## single oxygen vacancy with 2 extra F near the amorphous HfO₂/amorphous SiO₂ heterointerface (model 2), in the amorphous HfO₂, 1.0 Å away from interface 1
r2SCAN meta-GGA results
remark: one site in one model; a lower structure may be missing; not checked against measurements
reaction energy for defect passivation using F₂ molecules as source or sink of atoms, Fermi level at the middle of the amorphous HfO₂ band gap (exothermic negative): -9.59 eV
reaction energy of defect + 2 HF → passivated defect + H₂ (negative if exothermic), Fermi level at mid-gap of amorphous HfO₂: -3.96 eV

## indium dangling bond with two P neighbours and one O neighbour plus an added F atom, near a HfO₂/InP(001) (In-terminated) interface, in InP, 1.0 Å from the lower cation-terminated InP(001)/HfO₂ interface (no. 2)
HISS results
remark: one site in one model; the site was built around H, so may be tight; a lower structure may be missing; the passivant doesn't stay bonded at the defect; the defect moves or rebonds away from this site; its depth differs with its charge; not checked against measurements
ΔE_rxn for passivation at E_F = (E_C + E_V)/2 of InP (molecular F₂ reservoir, negative = exothermic): -3.43 eV
energy of passivation by HF with release of 1/2 H₂ (exothermic if negative), Fermi level at mid-gap of InP: -0.39 eV